First-principles data

Compound & System & Functional & Remark & Segregation energy from a substitutional site in bulk NiSi2 (negative if bound) (most stable site) [eV] \\
\hline
S in place of Si at the Σ = 5 (310) symmetric tilt grain boundary (tilt axis [001]) in fluorite NiSi$_2$ & 0.92 nm² per solute atom & PBEsol & not checked against measurements & -0.87 \\